Calculated properties

At the r²SCAN level, Snᵢ in orthorhombic MoN in Pnma, No. 62 (remark: not checked against measurements; the perfect host can distort, which makes this less sure; it pushes an atom of Mo off its site) shows an E_sol(Sn) vs. bulk Sn of 11.47 eV.

At the optB86b-vdW on r2SCAN geometries level, Bi on Ti's site in TiSi in Pnma (remark: not checked against measurements) shows a heat of solution of bismuth (references: bulk Bi and bulk Ti) of 5.59 eV.

At the RPBE on r2SCAN geometries level, Na_i in amorphous Ir₄₅Ta₅₅ (initially placed in the largest voids and relaxed, averaged over sites) (remark: not checked against measurements; a learned potential made the glass) shows an incorporation energy with respect to bulk Na of 2.68 eV and an E_sol at the saddle point of the easiest hop, referenced to bulk Na of 4.11 eV.

According to HSE06 on r2SCAN geometries, an extra Rh atom in organosilicate glass (SiCOH) with one methyl group to three Si (charge q = +2, E_F − E_VBM = E_g/2, mean of the per-cell minimum-energy sites) (remark: not checked against measurements; the glass is a bond-switching model) has an E_sol vs. isolated Rh atom of 1.11 eV.

According to optB86b-vdW on r2SCAN geometries, Ag_Rh in cubic RhAl in Pm3̄m, No. 221 (chemical potentials bounded by the elemental phases or spontaneous vacancy formation, competing compounds not considered) (remark: not checked against measurements) has a heat of solution of bulk silver at the Rh-rich limit of 2.60 eV and a heat of solution of bulk silver at the Al-rich limit of 0.87 eV.

According to PBEsol on rescaled r2SCAN geometries, N trapped at a vacancy in Re in P63/mmc (N next to 5 Re, including the vacancy's formation, N taken from NH3 with release of H2) (remark: not checked against measurements) has a solution energy without ZPE correction of 3.68 eV and a solution energy including r2SCAN zero-point energy of 3.28 eV.

According to r2SCAN+rVV10 on rescaled r2SCAN geometries, N trapped at a vacancy of C in TiC in Fm-3m (N next to 6 Ti, including the vacancy's formation, N taken from NH3 with release of H2, removed C referred to the pure element) (remark: not checked against measurements) has a solution energy without ZPE correction of -1.37 eV and a solution energy including r2SCAN zero-point energy of -1.79 eV.

At the r2SCAN on r2SCAN+rVV10 geometries level, one HCl molecule in GeSe₂ glass (energetically preferred site in one glass model, centered 1.82 Å from the nearest atom of the unperturbed network, closest approach H–Se at 2.30 Å) (remark: not checked against measurements; a learned potential made the glass; counted from a lower form of the glass) shows a dissolution energy (referenced to the free gas, negative if favorable) of -0.18 eV.

At the PBEsol on r2SCAN geometries level, Li on Mo's site in Mo3Al in Pm-3n (remark: not checked against measurements) shows a heat of solution of lithium (references: bulk Li and bulk Mo) of 1.84 eV.

At the RPBE on rescaled r2SCAN geometries level, one O atom captured by the C monovacancy in hexagonal V₂AlC in P6₃/mmc, No. 194 (O neighboring 6 V, incl. C vacancy formation, μ_O from H₂O with H₂ as product, μ_C from pure C) (remark: not checked against measurements) shows a solution energy without ZPE correction of 0.99 eV and a solution energy including r2SCAN zero-point energy of 0.79 eV.

At the RPBE on r2SCAN geometries level, W_i in amorphous Ru₄₆W₂₈N₂₆ (initially placed in the largest voids and relaxed, averaged over sites) (remark: not checked against measurements; a learned potential made the glass) shows an incorporation energy with respect to bulk W of 0.50 eV.

At the PBEsol on rescaled r2SCAN geometries level, interstitial P in Pd in Fm-3m (most stable site, P next to 6 Pd, P taken from PH3 with release of H2) (remark: not checked against measurements; run without spin, though r2SCAN would give the crystal moments) shows a solution energy without ZPE correction of -1.13 eV and a solution energy including r2SCAN zero-point energy of -1.28 eV.

At the PBEsol on r2SCAN geometries level, Rh on P's site in MoP in P-6m2 (rich limits set by the pure elements or spontaneous vacancies, ignoring other compounds) (remark: not checked against measurements) shows a heat of solution of bulk rhodium at the Mo-rich limit of 2.19 eV and a heat of solution of bulk rhodium at the P-rich limit of 3.71 eV.

According to HSE06 on r2SCAN geometries, Au_i in amorphous Al₂O₃ (charge q = +2, E_F − E_VBM = E_g/2, mean of the per-cell minimum-energy sites) (remark: not checked against measurements; a learned potential made the glass) has an E_sol vs. isolated Au atom of 1.33 eV.

At the RPBE level, vacancy-trapped bromine in cubic Ni in Fm3̄m, No. 225 (ferromagnetic, Br coordinated by 12 Ni, including the vacancy formation energy, referenced to HBr with H₂ released) (remark: not checked against measurements) shows a solution energy without ZPE correction of 3.23 eV and a solution energy E_sol including zero-point energy of 3.22 eV.

At the r²SCAN level, La on V's site in VN in P-6m2 (rich limits set by the pure elements or spontaneous vacancies, ignoring other compounds) (remark: not checked against measurements) shows a heat of solution of bulk lanthanum at the V-rich limit of 7.62 eV and a heat of solution of bulk lanthanum at the N-rich limit of 4.91 eV.

According to optB86b-vdW on r2SCAN geometries, Co_Si in orthorhombic RhSi in Pnma, No. 62 (chemical potentials bounded by the elemental phases or spontaneous vacancy formation, competing compounds not considered) (remark: not checked against measurements) has a heat of solution of bulk cobalt at the Rh-rich limit of 1.40 eV and a heat of solution of bulk cobalt at the Si-rich limit of 2.97 eV.

According to PBEsol on r2SCAN geometries, Ga_i in amorphous Ti₄₇N₃₃O₂₀ (initially placed in the largest voids and relaxed, averaged over sites) (remark: not checked against measurements; a learned potential made the glass; the glass settled further at some sites) has an incorporation energy with respect to bulk Ga of 1.23 eV.

At the PBEsol on r2SCAN geometries level, Zn on B's site in ZrB2 in P6/mmm (remark: not checked against measurements; may not be converged with the cell's size) shows a heat of solution of zinc (references: bulk Zn and bulk B) of 2.88 eV.

According to r²SCAN, W_i in amorphous LaAlO₃ (charge 0 e, most stable site in each amorphous cell, cell-averaged) (remark: not checked against measurements; a learned potential made the glass) has an incorporation energy with respect to bulk W of 5.07 eV and an E_sol vs. isolated W atom of -2.85 eV.

At the optB86b-vdW on r2SCAN geometries level, Sb_Si in orthorhombic TiSi₂ in Fddd, No. 70 (chemical potentials bounded by the elemental phases or spontaneous vacancy formation, competing compounds not considered) (remark: not checked against measurements) shows a heat of solution of bulk antimony at the Ti-rich limit of 0.23 eV and a heat of solution of bulk antimony at the Si-rich limit of 1.06 eV.

At the PBEsol on r2SCAN geometries level, Ir_i in amorphous Si₂N₂O (charge q = +3, E_F − E_VBM = E_g/2, mean of the per-cell minimum-energy sites) (remark: not checked against measurements; a learned potential made the glass; the guest binds to a flaw of the glass in some cells) shows an incorporation energy with respect to bulk Ir of 8.13 eV and an E_sol vs. isolated Ir atom of -0.24 eV.

According to r²SCAN, Al on Si's site in Ni3Si in Pm-3m (remark: not checked against measurements) has a heat of solution of aluminum (references: bulk Al and bulk Si) of 0.05 eV.

According to PBEsol on r2SCAN geometries, Pt_Si in cubic RuSi in Pm3̄m, No. 221 (chemical potentials bounded by the elemental phases or spontaneous vacancy formation, competing compounds not considered) (remark: not checked against measurements) has a heat of solution of bulk platinum at the Ru-rich limit of 1.53 eV and a heat of solution of bulk platinum at the Si-rich limit of 2.45 eV.